Computed values

RPBE//rev-vdW-DF2 run on adsorbed SiF3N(CH3)2 on Si/Ti-terminated Ti5Si3(0001) (remark: the same calculation in rev-vdW-DF2 missed its lab check; the program warned about an electronic state) finished: Ead (negative = bound) = -0.68 eV, formation energy against CH4(g), NH3(g), SiH4(g), HF(g) and H2(g) = -2.32 eV
optB88-vdW run on WCl5 adsorbed on a bare TiSi2 (C54) (001) slab, coverage 0.64 per nm², intact (remark: not checked against measurements; the thin slab distorts; the surface is metastable, as it has a lower form; at best metastable, as a reacted form is lower in r2SCAN+rVV10) finished: energy of adsorption, negative when adsorption is favorable = -6.43 eV
RPBE//rev-vdW-DF2 run on cyclic adsorbate cyclo[C(CHCH3)CHCHCHCH] on a Rh(100) slab (remark: the same calculation in rev-vdW-DF2 missed its lab check) finished: Ead (negative = bound) = -2.09 eV, formation energy ΔEf with respect to gaseous CH4 and H2 = 6.94 eV
ωB97M-V//r2SCAN+rVV10 run on SF6 adsorbed on hydroxylated bixbyite In2O3(111), with 3.4 bridging OH per nm², coverage 0.56 per nm², intact (remark: not checked against measurements) finished: energy of adsorption, negative when adsorption is favorable = -0.40 eV
optB88-vdW//rev-vdW-DF2 run on NO/Ru(0001) precovered with dmbd at a density of 1.3 nm⁻², 1.59 nm² cell, dmbd: 2,3-dimethylbutadiene (remark: the same calculation in rev-vdW-DF2 missed its lab check on clean surfaces) finished: Ead (negative = bound) = -2.94 eV
RPBE-D3//r2SCAN+rVV10 run on O3/Ge(110):H, with each top-layer Ge bonded to a single H, coverage 0.74 per nm², intact (remark: not checked against measurements; the gap nearly closes, so it's sensitive to the cell and method; at best metastable, as a reacted form is lower in r2SCAN+rVV10) finished: energy of adsorption, negative when adsorption is favorable = -0.37 eV
r2SCAN+rVV10//rev-vdW-DF2 run on Si2Cl6 on silicon-terminated CoSi2(111) with a pre-existing acetylacetonate (acac) coverage of 3.4 per nm², 1.49 nm² cell, acac: acetylacetonate (remark: the same calculation in rev-vdW-DF2 missed its lab check on clean surfaces; the surface itself rearranges; the layer rearranges into a lower form than its reference; the layer has a lower arrangement that the search missed) finished: Ead (negative = bound) = -0.48 eV
RPBE//rev-vdW-DF2 run on CH3 adsorbed on Al-terminated θ-CuAl2(001) precovered with 2.2 hfac per nm², 1.83 nm² cell, hfac: hexafluoroacetylacetonate (remark: the same calculation in rev-vdW-DF2 missed its lab check on clean surfaces; the surface itself rearranges; the layer rearranges into a lower form than its reference; the search may have missed a lower arrangement of the layer) finished: Ead (negative = bound) = -1.71 eV